First-principles data

DFT (r2SCAN) run on Si: silicon with 3 Ag and 1 H added, structure bf282e finished: energy from the start = -2.35 eV
DFT (PBEsol) run on intermetallic YPt2Sn (space group P6_3/mmc, hexagonal) finished: formation energy = -1.02 eV/atom
DFT (r2SCAN) run on palladium bismuth telluride Pd2BiTe (space group P-6m2, hexagonal) finished: formation energy = -0.35 eV/atom
DFT (r2SCAN) run on La2ScInO6 (space group R3) finished: bulk modulus = 133 GPa
DFT (r2SCAN) run on SrNi2B2C(101) surface (space group I4/mmm, tetragonal), without spin polarization finished: surface energy = 1.42 J/m2
r2SCAN+rVV10 run on Be4GaAsTe4 (space group Pmn2_1, orthorhombic) finished: density = 5.12 g/cm³, energy above competing phases = 5 meV/atom, cohesive energy = 3.62 eV/atom
r2SCAN+rVV10 run on Tl2MgO2Cl4(001) surface (space group C2/m, monoclinic) finished: surface energy = 0.12 J/m2
PBEsol run on SiC: 4H-SiC with 1 C, 1 O and 1 P added, in charge state −1, structure 0bc8b8 finished: energy from the start = -6.46 eV